We ran DFT (PBEsol) on a VNi8(110) slab [I4/mmm, No. 139] (10.4 Å thin film) and found that its surface energy is 2.57 J/m2.
When an Au4In2Sb(11-20) slab [R-3m, No. 166] (9.0 Å thin film) is calculated with HSE06 hybrid DFT, the density of states within about 0.2 eV of the Fermi level is 0.261 states/eV per atom.
When AcHO2 [P21/m] is calculated with SevenNet-0 (machine-learned potential), the energy of formation is -2.56 eV/atom.
When Sr2MgPd4Sb3 [P-4m2, No. 115] is calculated with PET-MAD-S 1.6 (machine-learned potential), the energy of formation is -0.87 eV/atom.
When ZrW13B14 [C2, No. 5] is calculated with BEEF-vdW, the density of states within about 0.4 eV of the Fermi level is 0.374 states/eV per atom.
When a two-dimensional crystal of Nb2Sn3S10 [C2/m, No. 12] (2-layer-thick film) is calculated with rVV10, the cleavage energy is 0.40 J/m2.
We ran HISS on niobium replacing titanium in Ti2OF5 [Imm2, No. 44] (1 in every 8 substituted) and found that its net spin moment of the cell is 5 μB.
When a CdF2(110) slab [P42/mnm, No. 136] (7.2 Å thin film) is calculated with r2SCAN meta-GGA, the surface energy is 0.49 J/m2.
When a neutral O interstitial in Ga3AlN4 [Fmm2] (32-atom cell, from the pure elements) is calculated with r2SCAN meta-GGA, the defect formation energy is 1.68 eV.
When LaAgSi [Cmcm, No. 63] is calculated with r2SCAN meta-GGA, the lattice constant a is 4.471 Å, the lattice constant b is 7.741 Å, the lattice constant c is 8.207 Å, the density is 6.428 g/cm³, the mean distance to the nearest neighbour is 2.819 Å and the mean distance from Ag to its 3 nearest neighbours is 2.581 Å.
When In substituting for Al in MgAl2O4 [Cmcm] (1 in 12) is calculated with DD-PBE0, the theoretical widest gap near the Fermi level is 8.018 eV and the theoretical gap between filled and empty levels is 8.018 eV.
When Rh3Pt [P63/mmc, No. 194] is calculated with TASK, the density of states within about 0.2 eV of the Fermi level is 1.791 states/eV per atom.
When a ScZrN2(110) slab [P4/mmm, No. 123] (9.0 Å thin film) is calculated with r2SCAN meta-GGA, the surface energy is 1.50 J/m2.
When a neutral interstitial hydrogen atom in Ag5Al3 [Cm, No. 8] (silver-rich, 32 atoms/cell) is calculated with DFT (PBEsol), the defect formation energy is 0.77 eV.
When NbCoP [Pnma, No. 62] is calculated with DFT (PBEsol), the energy of formation is -1.02 eV/atom.
When a BaPbHgO2Br2(010) slab [Cm, No. 8] (4.1 Å thin film) is calculated with HISS+SOC, the theoretical band gap is 4.53 eV.